a-HfO2 with a surface OH coverage of 6.7 per nm², reaction [C4H10O3Si]H* + HfCl4 → [C4H10O3Si]HfCl3* + HCl at a full inhibitor layer of butyltrihydroxysilane (bound by Si(nBu)(OH)3 + OH* → SiC4H11O3* + H2O; 4.2 per nm²), less one molecule per cell,, 1.19 nm² supercell, gas pressure 10 Pa | transition-state theory on optB88-vdW//r2SCAN+rVV10 (remark: not checked against measurements; an unconfirmed saddle; one patch of a glass that a learned potential made; the reference layer relaxed to a lower form; with estimated vibrations) | log10 of the net rate per site in s⁻¹, ignoring competing reactions (150 °C) -1.0 | log10 of the net rate per site in s⁻¹, ignoring competing reactions (250 °C) 1.7 | log10 of the net rate per site in s⁻¹, ignoring competing reactions (350 °C) 3.2
α-cristobalite SiO2(101) with a surface NH2 density of 4.9 nm⁻², reaction Mo(CO)6 → Mo(CO)5* + CO, 1.63 nm² supercell, gas pressure 10 Pa | transition-state theory on rev-vdW-DF2//r2SCAN+rVV10 (remark: this method missed its lab check on sticking probabilities; the slab has a lower form; the surface is metastable, as it has a lower form) | log10 of the net rate per site in s⁻¹, ignoring competing reactions (150 °C) -9.3 | log10 of the net rate per site in s⁻¹, ignoring competing reactions (250 °C) -7.6 | log10 of the net rate per site in s⁻¹, ignoring competing reactions (350 °C) -6.3 | log10 of the net rate per site in s⁻¹, ignoring competing reactions (450 °C) -5.4
bare C54-TiSi2(001), reaction Si-[C3H9Si]* + Hf(NMe2)4 → Si-Hf(NMe2)3* + [C3H9Si]NMe2* (Hf(NMe2)4 = tetrakis(dimethylamido)hafnium) at a full inhibitor layer of (dimethylamino)trimethylsilane (bound by SiMe3(NMe2) → SiC3H9* + C2H6N*; 1.3 per nm²), 1.57 nm² cell, gas at 10 Pa | transition-state theory on rev-vdW-DF2//r2SCAN+rVV10 (remark: not checked against measurements; the slab has a lower form; with estimated vibrations) | log10 of the net rate per site in s⁻¹, ignoring competing reactions (150 °C) -23.3 | log10 of the net rate per site in s⁻¹, ignoring competing reactions (250 °C) -20.2 | log10 of the net rate per site in s⁻¹, ignoring competing reactions (350 °C) -18.4
amorphous Al2O3 with 7.2 OH per nm², reaction O-[C4H12NSi]* + Mo(NtBu)2(NMe2)2 → O-Mo(NtBu)2(NMe2)* + [C4H12NSi]NMe2 (Mo(NtBu)2(NMe2)2 = bis(tert-butylimido)bis(dimethylamido)molybdenum) at a full inhibitor layer of bis(dimethylamino)dimethylsilane (bound by SiMe2(NMe2)2 + H* → SiC4H12N* + C2H7N; 1.8 per nm²), less one molecule per cell,, 1.11 nm² cell, gas at 10 Pa | transition-state theory on ωB97M-V//r2SCAN+rVV10 (remark: not checked against measurements; an unconfirmed saddle; crowded by its periodic images; one patch of a glass that a learned potential made; other bonds change too; the slab has a lower form; with estimated vibrations) | log10 of the net rate per site in s⁻¹, ignoring competing reactions (150 °C) -8.4 | log10 of the net rate per site in s⁻¹, ignoring competing reactions (250 °C) -7.8 | log10 of the net rate per site in s⁻¹, ignoring competing reactions (350 °C) -7.6